Formula	Symmetry	System	Theory	Remark	Result
InN5Sc3Y	I4mm	-	B3LYP	-	calculated smallest direct gap 1.659 eV
AlAsCW	P3m1	-	WC	-	density of states N(E) averaged over approximately E_F ± 0.2 eV 0.534 states/eV per atom; Fermi-surface average of v_F 6.575 10⁵ m/s
AlGaInO6Y	R3	+1% biaxial (0001) strain at constant perpendicular cell length	DFT (r2SCAN)	-	CBM effective mass 0.35 mₑ
Al6Cu2Ru	Cmmm	-	DFT-PBE	doubtful: it includes the strain energy of another functional's geometry	enthalpy of formation -0.2 eV/atom